Simulation summary

Task: estimate the r2SCAN+rVV10 result for Pd substituting for Ag (next to 8 Ag and 4 Ga) in Ag6GaSn [P4/mmm] (1 in 24) (remark: doubtful: it includes the strain energy of another functional's geometry).
Answer: energy of substitution -0.66 eV

Q: What does PBEsol give for Te substituting for Sb (site 1 of 4) in Al6NAsSb4 [C2] (4.17% Te)?
A: The electronic density of states near the Fermi level (within about 0.4 eV) is 0.132 states/eV per atom.

Q: What does r2SCAN give for a (100)-oriented monoclinic Sr$_{2}$O$_{5}$I surface [#5] (t$_{film}$ = 9.1 Å)?
A: The workfunction is 3.83 eV.

Task: estimate the SevenNet-l3i5 (machine-learned potential) result for tetragonal Ti$_{3}$Se [#82].
Answer: compression modulus 109 GPa

Task: estimate the LDA result for monoclinic SnSi$_{2}$GeSe$_{8}$ [#5] (remark: doubtful).
Answer: directionally averaged hole effective mass (harmonic mean) 0.562 m0

Task: estimate the PBEsol result for a (10$\bar{1}$0)-oriented hexagonal Os$_{2}$B$_{3}$ surface [#194] (t$_{film}$ = 5.1 Å).
Answer: surface energy γ 2.95 J m-2

Q: What does r2SCAN+D3(BJ) give for triclinic Bi$_{2}$MgF$_{12}$ [#2]?
A: The enthalpy of formation is -2.37 eV atom⁻¹.

Q: What does r2SCAN give for a neutral Sc-site vacancy (site 2 of 4) in monoclinic ZrSc$_{3}$O [#8] (pure-element reservoirs, 30-atom supercell)?
A: The formation enthalpy is 2.27 eV.

Task: estimate the HSE06 result for Nb2TiMoC4 [I-4m2].
Answer: electronic density of states near the Fermi level (within about 0.2 eV) 0.324 states/eV per atom

Task: estimate the HSE06 result for a (101)-oriented tetragonal Al$_{5}$CoIr$_{4}$ surface [#123] (t$_{film}$ = 11.6 Å).
Answer: magnetic moment per atom 0.06 μB/atom

Task: estimate the PBEsol+D3(BJ) result for Sr2CaSbBr3 [P4/mmm].
Answer: calculated maximum bandgap in the neighbourhood of the Fermi energy 1.404 eV and calculated ε(lowest unoccupied) − ε(highest occupied) 1.404 eV

Q: What does rVV10 give for a sheet of Ge2SnF8 [C2/m] (1 layer)?
A: The electron effective mass m* is 0.73 m0.

Q: What does PBEsol give for a neutral Al-site vacancy (12-fold site) in monoclinic Al$_{2}$PtCo$_{2}$Mo$_{3}$ [#6] (simulation box of 32 atoms)?
A: The average outward displacement of the defect's nearest neighbors is -0.051 Å and the largest atomic shift in the host crystal is 0.212 Å.

Q: What does SOGGA give for a (100)-oriented tetragonal Ga$_{2}$Sc$_{4}$O surface [#139] (t$_{film}$ = 10.4 Å)?
A: The workfunction is 3.14 eV.

Task: estimate the r2SCAN result for YCuMo2O8 [P-1].
Answer: enthalpy of formation -2.37 eV atom⁻¹

Task: estimate the LDA result for a neutral Cu interstitial in Cd6SSe2Te3 [Pmm2] (24-atom cell, from the pure elements) (remark: doubtful: it includes the strain energy of another functional's geometry).
Answer: formation enthalpy 1.51 eV

Q: What does BEEF-vdW give for Ba4S3O [P-43m]?
A: The electron effective mass m* is 0.42 m0.

Task: estimate the HSE06 result for the (110) surface of TiV2 [I4/mmm] (10.7 Å film).
Answer: workfunction 4.79 eV

Task: estimate the r2SCAN result for cubic GaZnIrTi [#216].
Answer: electron effective mass m* 1.62 m0

Task: estimate the PBEsol result for hexagonal GaSc$_{4}$GeC$_{2}$ [#187].
Answer: cell volume per atom 16.5 A^3/atom

Q: What does r2SCAN give for a (100)-oriented tetragonal BiSc$_{2}$La$_{2}$Sb surface [#107] (t$_{film}$ = 9.0 Å)?
A: The surface energy γ is 0.99 J m-2.

Q: What does PBEsol give for the (100) surface of V2GeO6 [C2/m] (6.9 Å film)?
A: The surface energy γ is 0.64 J m-2.

Task: estimate the HSE06 result for a neutral Nb-site vacancy (16-fold site) in monoclinic Nb$_{4}$Ta$_{2}$Si$_{5}$ [#15] (pure-element reservoirs, 44-atom supercell) (remark: doubtful: it includes the strain energy of another functional's geometry).
Answer: formation enthalpy 3.26 eV

Task: estimate the PBEsol result for HfCoAl2 [Cmcm].
Answer: Debye temperature from elastic constants 417.9 K